Q: What does PBEsol give for the band of the bend of OH bonded to Si (the highest in wavenumber of 4 such; one mode per cell) on amorphous SiO2 with a surface OH density of 4.1 nm⁻² (computational cell 1.5 nm² in area) (remark: such values missed their lab check in r2SCAN+rVV10; one small patch, and a learned potential made the glass)?
A: The harmonic frequency is 1176 cm-1.

Q: What does r²SCAN give for substitutional C on the Si site adjacent to substitutional C on the N site in β-trisilicon tetranitride [P63/m] (charge +2, C1 but nearly Cs symmetry, local vibrational mode: the 3rd highest of 3, shared by the defect's C and C, in a phonon gap) (remark: its lab check passed, but had no case like this; may lie within the host's longitudinal optical band)?
A: The harmonic vibrational frequency is 766 cm-1.

Task: estimate the RPBE at r2SCAN's lattice result for Cr in an interstitial position adjacent to a substitutional C impurity in Si (elemental silicon) (charge 0, Cs symmetry, local vibrational mode: the highest of 2 found about its light atoms) (remark: further local modes may be missing).
Answer: harmonic frequency calculated in the 64-atom host supercell with one k-point 707 cm-1

Task: estimate the PBEsol result for the band of the torsion of OH bonded to Al (mixed with the torsion of OH2 bonded to Al; one mode per cell) on OH/H2O-terminated AlN(0001) (3:1 ratio, all surface Al atoms capped) (computational cell 1.0 nm² in area) (remark: the slab has an unscreened polarization field).
Answer: harmonic frequency 658 cm-1